DFT results

| Formula | Case | Theory | Remark | Result |
|---|---|---|---|---|
| Pd substituting for one Ni atom 5.2 Å beneath the (100) surface of ferromagnetic Ni | - | RPBE on rescaled rev-vdW-DF2 geometries | the same calculation in rev-vdW-DF2 missed its lab check on pure metals | incorporation energy of Pd in place of Ni with respect to crystalline Pd and ferromagnetic crystalline Ni 0.20 eV |
| B at an Ti site in a-Ti₃₈B₂₅N₃₇ | avg. over sites | r²SCAN | not checked against measurements; a learned potential made the glass | energy of substitution with B and Ti chemical potentials taken from the bulk elements 3.23 eV |
| V at an Ru site in a-Ru₅₀Ti₅₀ | avg. over sites | r²SCAN | not checked against measurements; a learned potential made the glass | energy of substitution with V and Ru chemical potentials taken from the bulk elements 0.56 eV |
| substitutional Ni replacing one N atom at a depth of 2.4 Å beneath the N-terminated ε-TaN(101̄1) surface | - | RPBE on rescaled rev-vdW-DF2 geometries | the same calculation in rev-vdW-DF2 missed its lab check on pure metals | substitution energy (Ni taken from ferromagnetic solid Ni, N returned to gaseous NH3 minus 3/2 H2) 4.22 eV; solute segregation energy (zero at the corresponding site 4.8 Å deep, negative where this site is more stable) -0.70 eV |
| Ni/Si-terminated NiSi(010) with one Ni atom 3.3 Å below the surface replaced by Ir | lattice constants ordered b < a < c | rev-vdW-DF2 | this method missed its lab check on pure metals | incorporation energy of Ir in place of Ni with respect to crystalline Ir and ferromagnetic crystalline Ni -0.28 eV; solute segregation energy (zero at the corresponding site 5.0 Å deep, negative where this site is more stable) -0.01 eV |
| Ir_Si in RhSi(011) (MnP type, Si termination, depth 4.2 Å) | lattice constants ordered b < a < c | rev-vdW-DF2 | this method missed its lab check on pure metals | substitutional energy of Ir at the Si site (μ_Ir and μ_Si from the pure solids) 3.72 eV |
| substitutional Ge replacing one Si atom at a depth of 5.4 Å beneath the Si-terminated C49-TiSi₂(021) surface | a < c < b setting | RPBE on rescaled rev-vdW-DF2 geometries | the same calculation in rev-vdW-DF2 missed its lab check on pure metals; the real surface would probably be partly covered by its own adatoms | substitutional energy of Ge at the Si site (μ_Ge and μ_Si from the pure solids) 0.34 eV |
| stepped Ir(211) with one top-plane Ir atom replaced by Pd | - | RPBE on rescaled rev-vdW-DF2 geometries | the same calculation in rev-vdW-DF2 missed its lab check on pure metals | substitutional energy of Pd at the Ir site (μ_Pd and μ_Ir from the pure solids) -0.61 eV; solute segregation energy (zero at the corresponding site 4.6 Å deep, negative where this site is more stable) -1.09 eV |
| Ir in place of one Al atom 2.9 Å below the Al-terminated NiAl(100) surface | - | rev-vdW-DF2 | this method missed its lab check on pure metals; the clean slab may be magnetic | substitutional energy of Ir at the Al site (μ_Ir and μ_Al from the pure solids) 0.71 eV |
| single Ga-for-Si substitution in the terminating Co/Si plane of CoSi₂(110) | - | RPBE on rescaled rev-vdW-DF2 geometries | the same calculation in rev-vdW-DF2 missed its lab check on pure metals | substitution energy of Ga for Si (Ga referenced to gas-phase GaH₃ minus 3/2 H₂, Si to solid Si) -1.07 eV; solute segregation energy (zero at the corresponding site 3.8 Å deep, negative where this site is more stable) -0.54 eV |
| Si-terminated Mo₃Si(110) slab with Pd substituted at one Si site 3.2 Å below the surface | - | rev-vdW-DF2 | this method missed its lab check on pure metals | substitutional energy of Pd at the Si site (μ_Pd and μ_Si from the pure solids) 1.29 eV |
| one rhodium atom incorporated in gamma-phase TiAl at the aluminum lattice site 2.7 Å below the (110) surface terminated by aluminum | orientation given in four-atom-cell notation | rev-vdW-DF2 | this method missed its lab check on pure metals | substitutional energy of Rh at the Al site (μ_Rh and μ_Al from the pure solids) -0.65 eV; solute segregation energy (zero at the corresponding site 5.5 Å deep, negative where this site is more stable) -0.06 eV |
| Sb at an Ru site in a-Ru₅₀Zr₅₀ | avg. over sites | RPBE on r2SCAN geometries | not checked against measurements; a learned potential made the glass | energy of substitution with Sb and Ru chemical potentials taken from the bulk elements -0.32 eV |
| Rh_Nb in NbSi₂(101̄2) (Si-terminated, site depth 4.1 Å) | - | r2SCAN+rVV10 on rescaled rev-vdW-DF2 geometries | the same calculation in rev-vdW-DF2 missed its lab check on pure metals | substitutional energy of Rh at the Nb site (μ_Rh and μ_Nb from the pure solids) 0.99 eV |
| Pd substituting for one Ti atom at a depth of 3.1 Å in Si/Ti-terminated TiSi(210) | lattice parameters b < c < a | rev-vdW-DF2 | this method missed its lab check on pure metals | substitutional energy of Pd at the Ti site (μ_Pd and μ_Ti from the pure solids) 1.58 eV; solute segregation energy (zero at the corresponding site 5.1 Å deep, negative where this site is more stable) -0.15 eV |
| Br substituting for one Ru atom at a depth of 2.1 Å in Al/Ru-terminated RuAl(110) | - | BEEF-vdW on rescaled rev-vdW-DF2 geometries | the same calculation in rev-vdW-DF2 missed its lab check on pure metals | energy to replace one ruthenium atom with bromine, referred to gaseous HBr less half a molecule of H₂ and to solid ruthenium 3.46 eV; solute segregation energy (zero at the corresponding site 4.2 Å deep, negative where this site is more stable) -0.33 eV |
| single Ir_Rh defect on a site 0.7 Å under the stepped (211) surface of Rh | - | rev-vdW-DF2 | this method missed its lab check on pure metals | substitutional energy of Ir at the Rh site (μ_Ir and μ_Rh from the pure solids) 0.02 eV; solute segregation energy (zero at the corresponding site 4.5 Å deep, negative where this site is more stable) 0.10 eV |
| Sn in place of one Ru atom 0.3 Å below the Ru(10-11) surface | - | r2SCAN+rVV10 on rescaled rev-vdW-DF2 geometries | the same calculation in rev-vdW-DF2 missed its lab check on pure metals | ΔE_sub for host + α-Sn(s) → Sn-substituted host + Ru(s) -1.64 eV; solute segregation energy (zero at the corresponding site 4.4 Å deep, negative where this site is more stable) -2.32 eV |
| Nb substituting for one Mo atom at a depth of 4.6 Å in Si-terminated hexagonal MoSi₂(101̄1) | - | r2SCAN+rVV10 on rescaled rev-vdW-DF2 geometries | the same calculation in rev-vdW-DF2 missed its lab check on pure metals | substitutional energy of Nb at the Mo site (μ_Nb and μ_Mo from the pure solids) -0.16 eV |
| Mo-substituted Ti₅Si₃(0001) (one Si replaced in the terminating Si/Ti plane) | - | RPBE on rescaled rev-vdW-DF2 geometries | the same calculation in rev-vdW-DF2 missed its lab check on pure metals | substitutional energy of Mo at the Si site (μ_Mo and μ_Si from the pure solids) 2.43 eV; solute segregation energy (zero at the corresponding site 5.1 Å deep, negative where this site is more stable) -0.42 eV |
| substitutional Pd at the W site 3.1 Å below the Si-terminated (112) surface of tetragonal WSi₂ | - | rev-vdW-DF2 | this method missed its lab check on pure metals | substitutional energy of Pd at the W site (μ_Pd and μ_W from the pure solids) 0.68 eV; solute segregation energy (zero at the corresponding site 5.1 Å deep, negative where this site is more stable) -0.51 eV |
| H in place of one Pt atom in the top plane of the Pt(111) surface | H sits at the side of the vacancy, whose formation is included | rev-vdW-DF2 | this method missed its lab check on pure metals | H-for-Pt substitution energy vs. ½ H₂(g) and bulk Pt 0.49 eV; solute segregation energy (zero at the corresponding site 4.6 Å deep, negative where this site is more stable) -0.19 eV |
| Sb on Ir's site in amorphous Ir45Ta55 | mean over sites | PBEsol on r2SCAN geometries | not checked against measurements; a learned potential made the glass; only 2 sites gave a value | energy of substitution with Sb and Ir chemical potentials taken from the bulk elements 1.48 eV |
| H in place of one Ir atom 0.8 Å below the Si-terminated IrSi(011) surface | axes b < a < c, H sits at the side of the vacancy, whose formation is included | BEEF-vdW on rescaled rev-vdW-DF2 geometries | the same calculation in rev-vdW-DF2 missed its lab check on pure metals; metastable, as the impurity lies lower away from the site | H-for-Ir substitution energy vs. ½ H₂(g) and bulk Ir 1.46 eV; solute segregation energy (zero at the corresponding site 3.5 Å deep, negative where this site is more stable) -0.43 eV |